Simulation summary

Formula & Symmetry & System & Method & Result & measured \\
\hline
Au2Ag5Pd2 & P-1 & - & DFT (r2SCAN) & ρ 12.65 g/cc; energy relative to competing phases 8 meV per atom; cohesive energy 3.36 eV per atom; DOS(EF) 0.27 per eV per atom & - \\
Sc5Te2 & Cmcm & no spin & DFT (r2SCAN) & ρ 4.95 g/cc; cohesive energy 4.27 eV per atom; DOS(EF) 0.998 per eV per atom & - \\
Cd3CaO4 & Cmmm & - & DFT (r2SCAN) & ρ 6.95 g/cc; energy relative to competing phases 3 meV per atom; cohesive energy 3.84 eV per atom & - \\
In5PtTb & P4/mmm & - & DFT (r2SCAN) & ρ 9.44 g/cc; energy relative to competing phases 23 meV per atom; DOS(EF) 0.38 per eV per atom & - \\
BI3 & P63/m & - & rev-vdW-DF2 & ρ 4.31 g/cc & density = 3.96 g/cm³ (298 K) \\
ZnTe & F-43m & no spin & DFT (r2SCAN) & ρ 5.61 g/cc; cohesive energy 2.44 eV per atom & ZnTe (ZnS type, F-43m): cohesive energy = 109 kcal/mol (atomization enthalpy at 298 K, thermochemical cycle); ZnTe (cubic, F-43m): density = 5.72 g/cm³ (298 K) \\
WHfLi2O6 & R3 & - & DFT (r2SCAN) & ρ 7.39 g/cc; energy relative to competing phases 41 meV per atom; cohesive energy 6.25 eV per atom & - \\
AlInAg2Te4 & I-4 & - & r2SCAN+rVV10 & ρ 5.66 g/cc; energy relative to competing phases 0 meV per atom; cohesive energy 3.20 eV per atom & - \\
CdNa4P2 & R-3m & - & DFT (r2SCAN) & ρ 2.40 g/cc; energy relative to competing phases 1 meV per atom; cohesive energy 2.20 eV per atom & - \\
LiKS & P4/nmm & - & r2SCAN+rVV10 & ρ 2.04 g/cc; energy relative to competing phases -51 meV per atom; cohesive energy 3.32 eV per atom & - \\
BiRh3Mg2 & P-3m1 & - & DFT (r2SCAN) & ρ 9.80 g/cc; energy relative to competing phases 25 meV per atom; cohesive energy 4.10 eV per atom; DOS(EF) 0.39 per eV per atom & - \\
RbLiCdTe2 & I-4m2 & - & r2SCAN+rVV10 & ρ 4.81 g/cc; energy relative to competing phases -40 meV per atom; cohesive energy 2.78 eV per atom & - \\